First-principles data

amorphous Si3N4 film surface with NH2 and NH site densities of 4.3 and 4.3 nm⁻², respectively, reaction Ru(tmm)(CO)3 → Ru(tmm)(CO)2* + CO (Ru(tmm)(CO)3 = tricarbonyl(trimethylenemethane)ruthenium) at a full inhibitor layer of hexafluoroacetylacetone (enol) (bound by Hhfac + NH2* → C5HO2F6* + NH3; 1.7 per nm²), 1.16 nm² supercell by r²SCAN+rVV10 (remark: not checked against measurements; its edge-sharing tetrahedra may be unusually reactive; one patch of a glass that a learned potential made; the slab has a lower form) -> reaction energy with the products still adsorbed, referenced to the separated reactants 1.60 eV, net reaction energy with reactants and products at infinite separation 1.30 eV
a-InGaZnO4 (cooling rate 270 K/ps), Zn atom (bonded to 4 O; 3.58 Å from the defect) at interstitial H (charge +1; as a hydroxyl; nearest metals Ga at 2.5 Å, Zn at 2.5 Å, Ga at 2.7 Å, Ga at 3.4 Å and In at 3.4 Å) by HSE06 on r²SCAN geometries (remark: such values missed their lab check; a learned potential made the glass) -> ⁶⁷Zn NMR quadrupolar coupling parameter C_Q 40.9 MHz
gaseous VS, name: vanadium monosulfide by PBE0-D3(BJ)//ωB97X-D3(BJ) (remark: not checked against measurements) -> ionisation energy (vertical) 7.70 eV, IE_ad 7.69 eV, EA (vertical) 1.13 eV
the reaction CCHCHCO* → CCCHCO* + H* on W(110) by optB88-vdW//rev-vdW-DF2 (remark: the same calculation in rev-vdW-DF2 missed its lab check) -> barrier height from the adsorbed reactant to the transition state 1.26 eV
quartz (SiO2) (P3_221), B dopant on a Si site next to an O vacancy (BSi–VO), total spin moment of 0 μB in the +1 charge state and 1 μB in the 0 charge state, with a metastable structure in the 0 charge state by DD-r²SCAN (remark: from an extrapolated curve; such values missed their lab check) -> Franck–Condon shift dFC in charge state 0, from the geometry of charge state +1 4.13 eV
gas-phase dissociation c-C4F7⁻ → c-C4F6⁻ + F, parent molecule: heptafluorocyclobutyl radical by ωB97M-V//ωB97X-D3(BJ) (remark: not checked against measurements) -> dissociation energy at 0 K 4.79 eV
layered hexagonal (held flat) AlN, clamped to the wurtzite phase's (0001) plane at +1% biaxial strain by HSE06 on r²SCAN+rVV10 geometries (remark: this method missed its lab check) -> theoretical band-gap energy 4.97 eV
Cu/Cu(111), single adatom at a B-type step with alternating Cu and Co edge atoms by PBEsol (remark: the added element's arrangement is assumed) -> adatom energy at the step bottom relative to the terrace -0.790 eV